First-principles data

## rhombohedral Ta4Nb2Mo3W3 (space group #166), 1/1 superlattice
r2SCAN+SOC results
density of states within about 0.4 eV of the Fermi level: 0.668 states/eV per atom

## trigonal Cr3Fe3N2 (space group #149), 2/2 superlattice
GGA-PBEsol results
density of states within about 0.4 eV of the Fermi level: 1.029 states/eV per atom
spin polarisation near the Fermi level: -10.11 %
largest spin moment on one atom: 1.844 μB

## orthorhombic MoWPt2Pd2 (space group #25), 1/1 superlattice
rSCAN results
density of states within about 0.4 eV of the Fermi level: 0.568 states/eV per atom

## Ta5Nb5Mn2 (space group Pmmm), 1 + 1 superlattice
GGA-PBEsol results
density of states within about 0.4 eV of the Fermi level: 1.028 states/eV per atom

## CrHfCN (space group I-4m2), 1 + 1 superlattice
GAM results
density of states within about 0.4 eV of the Fermi level: 0.351 states/eV per atom
spin polarisation near the Fermi level: 51.05 %
largest spin moment on one atom: 2.851 μB

## rhombohedral Sc2GeTe (space group #166)
SCAN results
density of states within about 0.4 eV of the Fermi level: 0.178 states/eV per atom

## rhombohedral Sc2TaNbN4 (space group #160), 2/2 superlattice
GGA-PBEsol results
density of states within about 0.4 eV of the Fermi level: 0.103 states/eV per atom

## monoclinic Y8ON (space group #5), 1/1 superlattice
vdW-DF-cx results
density of states within about 0.4 eV of the Fermi level: 1.305 states/eV per atom

## tetragonal Sr2Pt6BC (space group #99), 2/2 superlattice
r²SCAN results
density of states within about 0.4 eV of the Fermi level: 0.257 states/eV per atom

## hexagonal Cr3Sn (space group #194)
SCAN results
density of states within about 0.4 eV of the Fermi level: 0.892 states/eV per atom

## hexagonal FeCoPt2Ni2 (space group #187), 1/1 superlattice
v2-sregTM results
density of states within about 0.4 eV of the Fermi level: 0.872 states/eV per atom
spin polarisation near the Fermi level: -63.84 %
largest spin moment on one atom: 2.979 μB

## orthorhombic FeCoZnSi (space group #51), 2/2 superlattice
MS1 results
density of states within about 0.4 eV of the Fermi level: 0.415 states/eV per atom
spin polarisation near the Fermi level: 8.33 %
largest spin moment on one atom: 0.554 μB

## orthorhombic Fe2CoAl2Ga2 (space group #69), 1/1 superlattice
LAK results
remark: doubtful: the average over energy may be far from the value at the Fermi level itself, and can even change the other way
density of states within about 0.4 eV of the Fermi level: 0.577 states/eV per atom

## orthorhombic Zr2Al3 (space group #43)
AM05 results
density of states within about 0.4 eV of the Fermi level: 0.597 states/eV per atom

## cubic Sc2RuCu (space group #225)
optB86b-vdW results
density of states within about 0.4 eV of the Fermi level: 0.548 states/eV per atom

## Co4LiGaGe2 (space group P4/nmm), 2 + 2 superlattice
optPBE-vdW results
density of states within about 0.4 eV of the Fermi level: 0.609 states/eV per atom
spin polarisation near the Fermi level: 5.73 %
largest spin moment on one atom: 0.441 μB

## rutile niobium dioxide
r²SCAN results
density of states within about 0.4 eV of the Fermi level: 0.432 states/eV per atom

## rhombohedral Mo2Ni3Pt3 (space group #166), 1/1 superlattice
SCAN+rVV10 results
density of states within about 0.4 eV of the Fermi level: 0.936 states/eV per atom
spin polarisation near the Fermi level: 33.53 %

## phi-AgIn2 (space group I4/mcm)
r²SCAN results
density of states within about 0.4 eV of the Fermi level: 0.380 states/eV per atom

## trigonal ordered Hf0.5Ti0.5Br3 (space group #162)
r2SCAN+D3(BJ) results
density of states within about 0.4 eV of the Fermi level: 0.411 states/eV per atom

## tetragonal Fe2CoNi4W (space group #123), 1/1 superlattice
HSE results
density of states within about 0.4 eV of the Fermi level: 0.483 states/eV per atom
spin polarisation near the Fermi level: 9.40 %
largest spin moment on one atom: 3.500 μB

## tetragonal Fe6ScAlN (space group #99), 1/1 superlattice
HLE17 results
density of states within about 0.4 eV of the Fermi level: 0.713 states/eV per atom
spin polarisation near the Fermi level: -65.65 %
largest spin moment on one atom: 2.537 μB

## monoclinic CuAuS2F2 (space group #13), 2/2 superlattice
r2SCAN+D3(BJ)-ATM results
density of states within about 0.4 eV of the Fermi level: 0.343 states/eV per atom

## trigonal HfZrNi2Au2Al2 (space group #156), 1/1 superlattice
LDA results
density of states within about 0.4 eV of the Fermi level: 0.479 states/eV per atom

## tetragonal Hf2CrCd (space group #123)
GGA-PBEsol results
density of states within about 0.4 eV of the Fermi level: 0.984 states/eV per atom
shear modulus (Hill average): 45.65 GPa
Young's modulus (Hill average): 121.9 GPa
elastic constant C11: 208.1 GPa
elastic constant C12: 84.49 GPa
elastic constant C13: 102.7 GPa

## cubic ordered Ta0.5Nb0.5V2 (space group #216)
GGA-PBEsol results
density of states within about 0.4 eV of the Fermi level: 1.292 states/eV per atom

## orthorhombic MnFeIr4Co2 (space group #47), 2/2 superlattice
GGA-PBEsol results
remark: not the ground state; doubtful
density of states within about 0.4 eV of the Fermi level: 1.206 states/eV per atom
spin polarisation near the Fermi level: 19.69 %
largest spin moment on one atom: 2.351 μB
magnetocrystalline anisotropy (positive for an easy axis): -0.681 meV/atom
magnetocrystalline anisotropy per volume (positive for an easy axis): -8.811 MJ/m³
orbital moment of the most magnetic element: 0.050 μB

## 3R-NbS2 (space group R3m)
HSE06+D3(BJ) results
density of states within about 0.4 eV of the Fermi level: 0.594 states/eV per atom

## orthorhombic ZrVCN (space group #51)
r²SCAN results
density of states within about 0.4 eV of the Fermi level: 0.495 states/eV per atom

## Hf3Au (space group P4/mmm)
r²SCAN results
density of states within about 0.4 eV of the Fermi level: 0.814 states/eV per atom

## orthorhombic Pt10InPb (space group #47)
HSE results
density of states within about 0.4 eV of the Fermi level: 0.632 states/eV per atom

## trigonal TiVMo2Se4Te4 (space group #156), 1/1 superlattice
rev-vdW-DF2 results
density of states within about 0.4 eV of the Fermi level: 0.482 states/eV per atom
spin polarisation near the Fermi level: -10.87 %
largest spin moment on one atom: 0.805 μB